{"formula": "Mn2 O16 Ta4 Zn3", "sg": "#1", "xc": "r2SCAN+U", "2p orbital population per O atom (occupied states)": 5.0, "occupied O 2p band center relative to the valence band maximum [eV]": -2.98}